Simulation summary

crystal & system & functional & remark & stable charge state (E$_{F}$ at VBM of monoclinic HfO$_{2}$) [e] & charge state of lowest formation energy, Fermi level at the CBM of monoclinic HfO$_{2}$ [e] \\
\hline
an O vacancy with added 2 H near the interface of monoclinic HfO2(001) on amorphous SiO2 & 0.7 Å into the monoclinic HfO2 from interface 1 & DFT (r2SCAN) & one site in one model; shallow levels aren't counted; the passivant doesn't stay bonded at the defect; a nearby site is lower; a lower state of another sort isn't counted; its depth differs with its charge & 4 & 0.00 \\